DFT results

PdP3 (110) [Im-3], 2 P termination above 2 Pd by DFT (r2SCAN) -> WF 4.9 eV
LiRuO2 (100) [Pnnm], O termination above LiRu by DFT (r2SCAN) -> WF 5.1 eV
ScFe4Al (110) [F-43m], ScFe2Al termination above 2 Fe by DFT (r2SCAN) -> WF 3.7 eV
Cr3S4-type FeTi2S4 (001), S termination above Ti by DFT (r2SCAN) -> WF 4.6 eV
YFe4Al8 (110) [I4/mmm], 2 Al termination above 2 Al and YFe2 by DFT (r2SCAN) -> WF 4.5 eV
TaNbInC (10-11) [P-6m2], Nb termination above C by DFT (r2SCAN) -> WF 3.6 eV
BaSi (010) [Cmcm], Ba termination above Si by DFT (r2SCAN) -> WF 1.5 eV
Ca2ZnSbN (001) [P4/mmm], a half-occupied layer of ZnSb termination above Ca2N by DFT (r2SCAN) -> WF 4.8 eV
SrAu2Si2 [I4/mmm], (101) surface, ending in Sr over Au by DFT (r2SCAN) -> WF 1.9 eV
Ca2Pd2Al (001) [C2/c], a half-occupied layer of Al termination above Ca by DFT (r2SCAN) -> WF 3.1 eV
Dy5S7 (010) [C2/m], Dy5S7 termination above Dy5S7 by DFT (r2SCAN) -> WF 3.5 eV
Y3Au2In (100) [P4/mmm], Au2In termination above 3 Y by DFT (r2SCAN) -> WF 4.4 eV